{"compound": "InAlN2", "space_group": "P3m1", "system": "neutral Al-on-In antisite, 36-atom cell, from the pure elements", "method": "LDA", "remark": "doubtful: it includes the strain energy of another functional's geometry", "defect formation energy [eV]": -3.23}
{"compound": "orthorhombic Ta2O5", "space_group": "Cmmm", "system": "neutral O monovacancy (site 3 of 3), supercell size: 28 atoms, chemical potential limit: O-rich", "method": "SevenNet-l3i5 (machine-learned potential)", "defect formation energy [eV]": 5.96}
{"compound": "ZrTiWSi6", "space_group": "P2", "system": "neutral Zr vacancy, 36-atom cell, from the pure elements", "method": "r²SCAN", "defect formation energy [eV]": 3.92}
{"compound": "trigonal Mo3NbS7Se", "space_group": "P3m1", "system": "neutral Nb-on-Mo antisite (site 2 of 3), 36 atoms per supercell, pure elements as reference", "method": "MACE-MPA-0 (machine-learned potential)", "remark": "doubtful: it includes the strain energy of another functional's geometry", "defect formation energy [eV]": -0.33}